Calculated properties

At the hybrid DFT (HSE06) level, gallium vacancy near the heterointerface of pseudomorphic Al0.25Ga0.75N grown on GaN(0001) (distance 1.6 Å into the Al0.25Ga0.75N from interface 1, Ga-face GaN(0001) against Al0.25Ga0.75N, site coordinated by 4 N) (remark: one site in one model; this method missed its lab check) shows an optical (vertical) defect level for charge 0 → -1, referenced to the valence band edge of GaN of 1.98 eV, an E(q = -1, geometry of q = 0) − E(q = -1, relaxed geometry) of 0.60 eV, an optical (vertical) defect level for charge -1 → 0, referenced to the valence band edge of GaN of 0.86 eV, an E(q = 0, geometry of q = -1) − E(q = 0, relaxed geometry) of 0.52 eV and a mass-weighted displacement ΔQ between charge states 0 and -1 of 1.9 amu^½ Å.
According to r2SCAN on HSE06 geometries, the Na-vacancy pair (NaZn–VO) in wurtzite zinc oxide (charge 0, spin 1/2, about Cs symmetry, nucleus: Zn with 3 O at 1.93 to 1.94 Å, with the most spin, mean of 2 alike) (remark: this charge is never the stable one; the isotropic part lacks core polarization) has an a_iso(⁶⁷Zn) of 107 MHz and an axial hyperfine parameter b(⁶⁷Zn) (where A∥ = a + 2b) of 6.78 MHz.
At the optB86b-vdW on r2SCAN geometries level, dissolved Ge in ZrB2 [P6/mmm] (rich limits set by the pure elements or spontaneous vacancies, ignoring other compounds) (remark: not checked against measurements; may not be converged with the cell's size; this route is in doubt) shows an equilibrium activation energy for diffusion by the interstitial mechanism, relative to its most stable site (Zr-rich limit) of 11.51 eV and an equilibrium activation energy for diffusion by the interstitial mechanism, relative to its most stable site (B-rich limit) of 10.17 eV.
At the DFT (PBEsol) level, Ru in an interstitial position (Ru_i) in hafnon (hafnium silicate) (in the energetically most favorable arrangement on its migration route) (remark: not checked against measurements) shows a ΔV_rel (q = +1, EF = EV) of 8.6 Å³ and a relaxation volume for q = +1, EF at the CBM of 12.2 Å³.
At the harmonic transition-state theory on r2SCAN+rVV10//rev-vdW-DF2 level, the reaction Rh(CH2CHCHCH2)(Cp)* → Rh(cyclo[CCHCHCHCH])(CH2CHCHCH2)* + H* on Rh(211) precovered with 11.2 H per nm² (A = 1.78 nm²) (remark: the same calculation in rev-vdW-DF2 missed its lab check on clean surfaces' barriers; the slab's lower magnetic state isn't used; may be too fast, as any rise to the separated fragments isn't counted) shows a log10 of the forward rate coefficient in s⁻¹ at 200 °C of 8.2, a log10 of the forward rate coefficient in s⁻¹ at 300 °C of 9.0, a log10 of the forward rate coefficient in s⁻¹ at 400 °C of 9.6 and a log10 γ (reaction probability per gas-phase collision with the surface, no blocking by the layer, 300 °C) of 0.0.
According to rev-vdW-DF2 on r2SCAN+rVV10 geometries, the reaction Ta-N + HBr → Ta-Br + H-N of one molecule with one Ta-N bond in amorphous Ta3N5 (at one 2 Å bond picked for a low transition state, with the attacked Ta bonded to 5 N, and the leaving N to 3 Ta at angles of 113° and 137° to the bond) (remark: the same calculation in r2SCAN+rVV10 missed its lab check on reaction energies; a learned potential made the glass; other bonds change too; the search is unsure in glasses with a metal; the molecule splits at another bond first; the attacked bond doesn't fully break) has a ΔE_rxn (vs. free molecule + empty glass, negative = favourable) of 0.44 eV.
According to r2SCAN+rVV10, a gain peak (mostly the O-H stretch of hydrogen-bonded OH bonded to Si) in the infrared difference spectrum (after less before, reacting groups only, field normal to the surface, 20 cm-1 line width) of the step O-H* + HfCp2Cl2 → O-Hf(C5H5)2Cl* + HCl on α-cristobalite SiO2(101) slab bearing 4.9 single silanols (≡Si-OH) per square nanometer of surface (simulation cell of 1.6 nm²) (remark: such values missed their lab check in r2SCAN+rVV10; the product may have lower forms) has a wave number (harmonic) of 3558 1/cm.
According to a mean-field microkinetic model on r2SCAN+rVV10//rev-vdW-DF2 (worse than guessing on published processes), thermal ALD of Ru on Ru(10-11) from Ru(Me-amd)2(CO)2, then Si2H6 (doses: 10 Pa for 2 s then 100 Pa for 10 s, with 5 s purges, Me-amd: N,N'-dimethylacetamidinate) (remark: this model missed its lab check; the precursor already loosens a ligand as it lands; the model has no sink for the precursor's carbon, so any that stays limits growth; no growth of Ru, with solid Si3N4 favoured; that may be false, as this functional puts deposition too far uphill) has a net Ru deposition per ALD cycle at 100 °C of 0.00 atoms/nm².
At the ωB97M-V//ωB97X-D3(BJ) level, the entrance-channel complex for gas-phase formation of Ni(SiHCl2)Cl from NiCl2 and SiHCl by insertion (total spin 1) (remark: not checked against measurements) shows a ΔH_298 with respect to the isolated reactants of -108.9 kJ mol⁻¹.
At the harmonic transition-state theory on r2SCAN+rVV10//rev-vdW-DF2 level, the dissociation of Al(N(CH3)2)F2* into AlF2* and N(CH3)2* on Al-terminated NiAl(100) (remark: the same calculation in rev-vdW-DF2 missed its lab check on barriers) shows a log10 of the forward rate coefficient in s⁻¹ at 200 °C of 3.5, a log10 of the forward rate coefficient in s⁻¹ at 300 °C of 5.3, a log10 of the forward rate coefficient in s⁻¹ at 400 °C of 6.6, a common logarithm of the rate constant of the back reaction in s⁻¹ per site, at 300 °C and unit coverages of 7.5 and a log10 of the reactive uptake coefficient per gas-surface collision at T = 300 °C of 0.0.
According to r2SCAN ΔSCF on r2SCAN+rVV10 geometries, a surface Al atom (bonded to 3 N, and to Cl of the adsorbate; level with the adsorbate-free surface's top heavy atom; Al-N 1.84 to 1.95 Å, Al-adsorbate Cl 2.20 Å; one of 2 alike) beside intact adsorbed TaCl5 on bare AlN(10-10) (coverage 1.08 per nm²) (remark: its lab check passed, but had no case like this; partly dissociated, with a bond stretched by over 18%; at best metastable, as a reacted form is lower) has an Al 2p3/2 chemical shift referenced to the substrate's own Al 2p3/2 line of 1.15 eV, an Al 2p3/2 initial-state shift vs. the substrate line of 1.12 eV and an Al 2p3/2 XPS shift due to final-state effects, measured from the substrate's own peak of 0.03 eV.
At the binary-encounter-Bethe (BEB) theory on G0W0 levels//ωB97X-D3(BJ) level, gaseous MoClI (name: chloroiodomolybdenum) (remark: not checked against measurements) shows a maximum of the total ionization cross section σ_ion(E) for electron collisions of 14.9 Å² and an electron energy at the peak of the ionisation cross section of 60 eV.
According to hybrid DFT (HSE06), Hf0.75Zr0.25O2 in the tetragonal P42/nmc phase with 3.12% germanium substitution on the cation sublattice (fully relaxed Hf23Zr8GeO64 supercell, one special quasi-random structure) (remark: not checked against measurements) has a smallest pseudocubic lattice constant of 5.058 Å, an intermediate pseudocubic lattice constant of 5.058 Å and a longest pseudocubic lattice constant of 5.193 Å.
At the HSE06 ΔSCF on r2SCAN+rVV10 geometries level, a surface Zr atom (bonded to 6 O, and to C and F of the adsorbate; 1.3 Å below the adsorbate-free surface's top heavy atom) beside intact adsorbed hexafluorobutadiene on clean monoclinic ZrO2(-111) slab (surface coverage 0.75 nm⁻²) (remark: its lab check passed, but had no case like this; at best metastable, as a reacted form is lower; less sure for a transition metal in a compound) shows a Zr 3d5/2 chemical shift referenced to the substrate's own Zr 3d5/2 line of -0.29 eV.
At the LAK on r2SCAN geometries level, CdTe (F-43m) with I on 6.25% of the Te sites (9.0×10²⁰ cm⁻³) (periodic array of neutral dopants, at the undoped r2SCAN+rVV10 lattice, no spin-orbit coupling) (remark: not checked against measurements) shows an Ω_cell × rms electron–dopant matrix element Mkk′ for k and k′ 0.96 Å⁻¹ apart at 1.06 eV from the band edge of 22 eV Å³.
At the r2SCAN + one-dimensional multiphonon theory with HSE06 coupling level, Sc on the Si site (ScSi) in 3C-silicon carbide (spin magnetic moments of 1 and 0 μB in charge states 0 and -1, respectively) (remark: other routes probably dominate; such values missed their lab check badly, and real capture can be far faster) shows an electron capture cross section by direct multiphonon emission at 300 K for the defect in charge state 0 of 8e-20 cm².
According to DFT (r2SCAN), Sc,V-codoped polar orthorhombic Hf0.5Zr0.5O2 (Pca2₁) with 9.38% Sc and 9.38% V on the cation sites (no applied stress, one quasirandom Hf13Zr13Sc3V3O64 supercell, single-domain homogeneous reversal, Pbcm-mediated, O crossing from one side of the cation planes to the other) (remark: not checked against measurements) has a polarization reversal barrier of 131.9 meV per formula unit, an energy of the switched state relative to the initial state, with the dopant sites unchanged of 1.0 meV per formula unit and a Ps = ΔP/2 along the c axis of 78.4 μC/cm².
At the r2SCAN+rVV10 level, a single Ni adatom on Cu(111) under 1.5% of biaxial compression (remark: functionals disagree on its spin) shows a shortest interatomic distance to Cu at the top of the lowest hopping barrier of 2.29 Å, a transition-state height above the clean surface's topmost atom, for the lowest-barrier hop of 1.80 Å, a Bader charge at the transition state of the lowest-barrier hop of 0.12 e and an abs(μ_spin) on the adatom (Hirshfeld, easiest-hop saddle) of 1.07 μ_B.
According to r2SCAN on HSE06 geometries, Zr on Hf's site next to Zr on Hf's site in monoclinic HfO2 [P21/c] (charge -1, spin 1/2, about C1 symmetry, nucleus: O with 2 Hf at 2.00 to 2.10 Å and 1 Zr at 2.09 Å, 2.09 Å from the atom with the most spin) has a CQ(¹⁷O) of 0.81 MHz and a local spin population from Voronoi analysis of 0.050 electrons.
According to r2SCAN with HSE06 band edges, Cr on the C site (CrC) in Si2CN4 (silicon carbodiimide nitride) [Aea2] (remark: this method missed its lab check on levels) has a ZPL for capture of a valence-band hole (initial charge state -1) of 3.67 eV, a relaxation energy for hole capture in charge state -1 of 1.83 eV, a ⟨ħω⟩ (h⁺ capture, initial q = -1) of 68 meV, a lower limit on the Huang–Rhys factor for hole capture by a center of charge -1 of 26.8, a classical nonradiative hole-trapping barrier (defect charge -1 before capture) of 0.46 eV and an emission bandwidth at 300 K for hole capture by a center of charge -1 of 0.89 eV.
According to DFT (r2SCAN), rutile GeO2 (P42/mnm) doped with Cl on 2.08% of the O sites (1.5×10²¹ cm⁻³) (neutral dopants in a periodic supercell, undoped r2SCAN lattice parameters, without SOC) (remark: not checked against measurements) has a dopant-induced VB edge shift (host-core reference) of -0.021 eV, a VBM spectral weight of 96 %, a VBM weight on Cl of 1.9 %, a doping-induced conduction band edge shift (aligned at the host cores) of -0.030 eV, an unfolded spectral weight of the conduction band minimum of 98 % and a percentage contribution of chlorine to the conduction band minimum (CBM) of 1.3 %.
At the hybrid DFT (HSE06) level, interstitial Au in rutile GeO2 [P42/mnm] (remark: a lower state may be missing; spin-orbit coupling matters here, and is left out; less sure for a partly filled d or f shell; a charge may not be stable; an unsure finite-size correction; the host's gap may be too narrow; this method missed its lab check) shows an E(5+/4+) - E_VBM of 0.10 eV and an E_CBM - E(5+/4+) of 3.68 eV.
According to hybrid DFT (HSE06), the Hf-vacancy pair (HfGa–VGa) in beta-gallium(III) oxide [C2/m] (charge -1, spin 1/2, on the Ga site with 4 O at a mean 1.84 Å and the Ga site with 4 O at a mean 1.84 Å, about Cs symmetry, nucleus: Hf with 6 O at 2.04 to 2.08 Å, part of the defect, 3.74 Å from the atom with the most spin) (remark: this charge is never the stable one) has a local spin population from Voronoi analysis of 0.000 electrons.
According to DD-PBE0 on r2SCAN+rVV10 geometries, anatase TiO2 co-doped with 1 Pb and 2 Ta on Ti sites per 16 formula units (minimum-energy configuration among those examined, symmetry P1, at zero applied stress) (remark: not checked against measurements) has a computed band gap of 2.31 eV.
At the hybrid DFT (HSE06) level, the Mg-vacancy pair (MgTi–VO) in rutile titanium dioxide (charge +1, spin 1/2, about C1 symmetry, nucleus: O with 2 Ti at 1.99 to 2.24 Å and 1 Mg at 2.00 Å, with the most spin) (remark: this charge is never the stable one) shows a smallest-magnitude principal value of the ¹⁷O hyperfine tensor of 76.4 MHz, a ¹⁷O A-tensor eigenvalue of intermediate magnitude of 79.3 MHz, a ¹⁷O HFC principal value Aii (greatest in magnitude) of -309 MHz and an A_iso^core(¹⁷O) of 111 MHz.
According to r2SCAN + T-matrix and Boltzmann transport, Ca on Ga's site in ZnInGaO4 [R3m] (ordered model, charge -1, no free-carrier scattering, 1e20 defects/cm³) (remark: this method missed its lab check on dopants that give free carriers; the defect's scattering is probably a little low; the real, disordered material conducts heat much less well) has a c-axis lattice thermal conductivity κL at 300 K of 15.9 W/(m·K).
At the DFT (r2SCAN) level, vacancy-mediated Sn diffusion in Nb2N (diniobium nitride) [P-31m] (occupying the Nb lattice site, associated with a missing Nb atom) (remark: this method missed its lab check) shows an activation energy of diffusion at a fixed vacancy concentration of 2.86 eV.
At the RPBE//rev-vdW-DF2 level, SiCl4 adsorbed on the Si-terminated NiSi2(111) surface pre-covered by 15.6 Ni nm⁻² (A = 1.15 nm²) (remark: the same calculation in rev-vdW-DF2 missed its lab check on clean surfaces) shows an adsorption energy E_ads (negative = bound) of 0.31 eV.
At the DFT (PBEsol) level, LiNbO3 (lithium niobate) [R3c] (LiNbO3 prototype, [0001] compression, all other stresses zero) (remark: past the first instability in r2SCAN) shows a σ_true (compression positive) at compressive strain ε = 16% of 32.1 GPa.
At the r2SCAN+rVV10 level, the band of the bend of CH bonded to two C and three Mo (mixed with the bend of CH bonded to two C, Mo and Pt; the 3rd highest in wavenumber of 4 such; 2 modes per cell) at the reacting site after the step Pt(MeCp)Me3 → Pt(MeCp)Me2* + Me* on bare molybdenum (110) substrate (simulation cell of 1.1 nm²) (remark: not checked against measurements; other bonds also changed, which the equation doesn't show; the product may have lower forms) shows an absolute IR intensity A per cell (E-field perpendicular to the surface) of 0.1 km/mol.
At the ωB97M-V//r2SCAN+rVV10 level, the ligand transfer F* + Si(CH3)3(NMe2) → NMe2* + SiF(CH3)3, which hands NMe2 to a top Si atom (originally bonded to 3 N and 1 F) on β-Si3N4(0001) (θ_F = 6.0 nm⁻², θ_NH = 6.0 nm⁻²) (cell area 1.50 nm²) (remark: r2SCAN+rVV10 missed its lab check on barriers) shows a forward activation barrier starting from the adsorbed reactant of 2.11 eV, a transition-state energy relative to the separated reactants of 1.55 eV, a barrier for the reverse step, starting from the adsorbed products of 2.30 eV and an overall barrier height with desorption, max(Ej − Ei) for state j after state i of 2.11 eV.
According to binary-encounter-Bethe (BEB) theory on G0W0 levels//ωB97X-D3(BJ), gaseous Ni(CO)3(NMe3) (name: tricarbonyl(trimethylamine)nickel) (remark: not checked against measurements) has a maximum of the total ionization cross section σ_ion(E) for electron collisions of 24.7 Å² and an electron energy at the peak of the ionisation cross section of 90 eV.